Computed values

Q: What does PBE+D3(BJ) give for a freestanding sheet of Ge<sub>2</sub>RhVTe<sub>6</sub> [#146] (1 layer thick)?
A: The mean nearest-neighbour (NN) spacing is 2.597 angstrom, the geometric thickness (center to center of the outermost atoms) is 3.453 angstrom and the a is 6.765 angstrom.